Ti2NbCN2 (space group P3m1); PET-OMAD-S (machine-learned potential); G_H: 161.3 GPa; isotropic Young's modulus in the Voigt–Reuss–Hill (VRH) scheme: 401.9 GPa; C11: 462.9 GPa; C12: 146.3 GPa; C13: 177.7 GPa; C33: 443.1 GPa
SnPbSi2P2As2 (space group Cm); GGA-PBEsol; mean distance between the silicon site and the 5 closest atoms: 2.511 angstrom
MnCr2Co (space group P3m1); r²SCAN (remark: doubtful: it includes the strain energy of another functional's geometry); E_f: 0.53 eV/atom
TaZrC2 (space group P4/mmm, no. 123); MACE-MPA-0 (machine-learned potential); bulk modulus B_0: 329 GPa